MnGe (space group P6/mmm) / PBEsol+DMFT / maximum long-time d-shell magnetic moment in the paramagnetic phase 1.816 μB / maximum instantaneous local moment of a d shell 2.546 μB
Rb2NiCl5 (space group I4mm) / PBEsol+DMFT / maximum long-time d-shell magnetic moment in the paramagnetic phase 1.028 μB / maximum instantaneous local moment of a d shell 1.387 μB
ErMn2Si2 (space group I4/mmm), La_Er, 1-in-5 replacement / PBEsol+DMFT / maximum long-time d-shell magnetic moment in the paramagnetic phase 1.865 μB / maximum instantaneous local moment of a d shell 2.567 μB
Zr2TiAl (space group Fm-3m), (110) surface, 7.2 Å film / PBEsol+DMFT / maximum long-time d-shell magnetic moment in the paramagnetic phase 1.227 μB / maximum instantaneous local moment of a d shell 1.950 μB / ratio of the quasiparticle effective mass to the band mass 1.662
Fe2NiAs (space group I-4), (110) facet, 12.9 Å thick layer / PBEsol+DMFT / maximum long-time d-shell magnetic moment in the paramagnetic phase 2.219 μB / maximum instantaneous local moment of a d shell 2.579 μB
MnFeB2 (space group Amm2) / PBEsol+DMFT / maximum long-time d-shell magnetic moment in the paramagnetic phase 1.465 μB / maximum instantaneous local moment of a d shell 2.340 μB
ordered VCl1.5Br1.5 (space group P-62m) / PBEsol+DMFT / maximum long-time d-shell magnetic moment in the paramagnetic phase 1.970 μB / maximum instantaneous local moment of a d shell 2.291 μB
HfNbSn (space group I4/mmm), (001) facet, 7.6 Å thick layer / PBEsol+DMFT / maximum long-time d-shell magnetic moment in the paramagnetic phase 0.087 μB / maximum instantaneous local moment of a d shell 1.704 μB / ratio of the quasiparticle effective mass to the band mass 1.052
Cu2Cr3SbS8 (space group R-3m), S_Cu[0], supercell size: 28 atoms / PBEsol+DMFT / maximum long-time d-shell magnetic moment in the paramagnetic phase 3.056 μB / maximum instantaneous local moment of a d shell 3.303 μB
Mn3FeNi12 (space group Cmmm), Fe_Mn[0] (site 2 of 2), supercell size: 32 atoms / PBEsol+DMFT / maximum long-time d-shell magnetic moment in the paramagnetic phase 3.495 μB / maximum instantaneous local moment of a d shell 3.662 μB
IrNiO4, (001)-oriented film, ~10 Å thick, indexed on the ordered crystal's axes / PBEsol+DMFT / maximum long-time d-shell magnetic moment in the paramagnetic phase 0.788 μB / maximum instantaneous local moment of a d shell 1.437 μB / ratio of the quasiparticle effective mass to the band mass 2.247
TiCrIr6 (space group P4/mmm), neutral Cr vacancy, 32-atom cell / PBEsol+DMFT / maximum long-time d-shell magnetic moment in the paramagnetic phase 0.434 μB / maximum instantaneous local moment of a d shell 2.121 μB
Li14MnCuO9 (space group P3) / PBEsol+DMFT / maximum long-time d-shell magnetic moment in the paramagnetic phase 4.665 μB / maximum instantaneous local moment of a d shell 4.698 μB
La3Cr2N6 (space group I4/mmm), (101) facet, 3.7 Å thick layer / PBEsol+DMFT / maximum long-time d-shell magnetic moment in the paramagnetic phase 1.340 μB / maximum instantaneous local moment of a d shell 2.110 μB
Pt7Ni (space group Fm-3m), Fe substituting for Ni, 1 in 4 / PBEsol+DMFT / maximum long-time d-shell magnetic moment in the paramagnetic phase 3.073 μB / maximum instantaneous local moment of a d shell 3.179 μB
TaVMn2Ir2Al2 (space group P-4m2), Mn_Ta[0], supercell size: 32 atoms / PBEsol+DMFT / maximum long-time d-shell magnetic moment in the paramagnetic phase 3.068 μB / maximum instantaneous local moment of a d shell 3.340 μB
Sr2CuO3 (space group Immm) / PBEsol+DMFT / maximum long-time d-shell magnetic moment in the paramagnetic phase 0.141 μB / maximum instantaneous local moment of a d shell 0.759 μB
Hf2ZrTiO8 (space group P-42m) / PBEsol+DMFT / maximum long-time d-shell magnetic moment in the paramagnetic phase 0.000 μB / maximum instantaneous local moment of a d shell 1.179 μB
Fe2PtAu (space group P4/mmm) / PBEsol+DMFT / maximum long-time d-shell magnetic moment in the paramagnetic phase 2.622 μB / maximum instantaneous local moment of a d shell 2.813 μB
L12 Ni3Fe (space group Pm-3m), In substituting for Ni, 8.33% In / PBEsol+DMFT / maximum long-time d-shell magnetic moment in the paramagnetic phase 2.500 μB / maximum instantaneous local moment of a d shell 2.716 μB
MnIr3 (space group P-6m2), (11-20) surface, 4.0 Å film / PBEsol+DMFT / maximum long-time d-shell magnetic moment in the paramagnetic phase 2.431 μB / maximum instantaneous local moment of a d shell 2.950 μB
TaNb3Co8Ga4 (space group Pm-3m) / PBEsol+DMFT / maximum long-time d-shell magnetic moment in the paramagnetic phase 0.523 μB / maximum instantaneous local moment of a d shell 1.694 μB / ratio of the quasiparticle effective mass to the band mass 1.936
alpha-NiMoO4, Sb_Ni (site 2 of 2), 1-in-4 replacement / PBEsol+DMFT / maximum long-time d-shell magnetic moment in the paramagnetic phase 1.871 μB / maximum instantaneous local moment of a d shell 1.916 μB
Ti4Zn (space group Fmmm) / PBEsol+DMFT / maximum long-time d-shell magnetic moment in the paramagnetic phase 0.240 μB / maximum instantaneous local moment of a d shell 1.716 μB / ratio of the quasiparticle effective mass to the band mass 1.229